At the SCAN level, trigonal C₃GeSiSn₃ in P3m1 (remark: doubtful: it includes the strain energy of another functional's geometry) shows an energy of mixing from Sn3SiGe4 and Sn3SiC4 in the P3m1 structure of -166.2 meV/atom.